Si0.5Ge0.5(100)-2×1 with 1 ML of H (one on every dimer atom), Al atom (in C4H10AlO; bonded to O and C, and to Si of the surface) of the adsorbed product of the step Si-H* + AlMe2(OiPr) → Si-AlMe(OiPr)* + CH4, at a coverage of 0.82/nm² by HSE06 ΔSCF on r2SCAN+rVV10 geometries (remark: not checked against measurements; one random arrangement of the alloy; the product may have lower forms) => Al 2p3/2 core-level shift relative to Al bonded to O and 2 C in gas-phase AlMe2(OiPr) -1.32 eV
bare amorphous Al2O3, surface Al atom (bonded to 3 O, and to C of the adsorbate; level with the adsorbate-free surface's top heavy atom) beside intact adsorbed InMe3, coverage 0.90 per nm² by PBEsol ΔSCF on r2SCAN+rVV10 geometries (remark: its lab check passed, but had no case like this; one small patch, and a learned potential made the glass; partly dissociated, with a bond stretched by over 18%; at best metastable, as a reacted form is lower) => Al 2p3/2 relative binding energy (substrate line set to zero) -1.12 eV
clean AlN(10-10) surface, surface Al atom (bonded to 3 N, and to C of the adsorbate; level with the adsorbate-free surface's top heavy atom) beside intact adsorbed hexafluorobutadiene, at a coverage of 1.08/nm² by r2SCAN ΔSCF on r2SCAN+rVV10 geometries (remark: its lab check passed, but had no case like this; at best metastable, as a reacted form is lower) => Al 2p3/2 relative binding energy (substrate line set to zero) 0.75 eV, ΔBE_initial(Al 2p3/2) vs. substrate peak 0.70 eV, relaxation contribution to the Al 2p3/2 chemical shift with respect to the substrate peak 0.05 eV
(0001)-oriented β-Si3N4 with 6.0 F per nm² and 6.0 NH per nm², Al atom (bonded to O and 2 C, and to F of the surface) of intact adsorbed AlMe2(OiPr), at a coverage of 0.67/nm² by PBEsol ΔSCF on r2SCAN+rVV10 geometries (remark: not checked against measurements; at best metastable, as a reacted form is lower) => Al 2p3/2 core-level shift relative to Al bonded to O and 2 C in gas-phase AlMe2(OiPr) -1.00 eV
bare Pt(111), Al atom (in C4H10AlO; bonded to O and C, and to 2 Pt of the surface) of the adsorbed product of the step AlMe2(OiPr) → AlMe(OiPr)* + Me*, coverage 0.94 per nm² by RPBE ΔSCF on r2SCAN+rVV10 geometries (remark: not checked against measurements; the program warned about the relaxation's electronic state; the product may have lower forms) => core-level Al 2p3/2 binding-energy shift (relative to Al bonded to O and 2 C in gaseous AlMe2(OiPr), after adding the adsorbate-free surface's work function) -1.33 eV
germanium (100) surface (2×1) whose dimers each carry one hydrogen atom and one OH group, with all the groups on the same side of the row, Al atom (in C4H10AlO; bonded to O and C, and to 2 O of the surface) of the adsorbed product of the step O-H* + AlMe2(OiPr) → O-AlMe(OiPr)* + CH4, at a coverage of 0.78/nm² by PBEsol ΔSCF on r2SCAN+rVV10 geometries (remark: not checked against measurements; the product may have lower forms) => Al 2p3/2 core-level shift relative to Al bonded to O and 2 C in gas-phase AlMe2(OiPr) -1.66 eV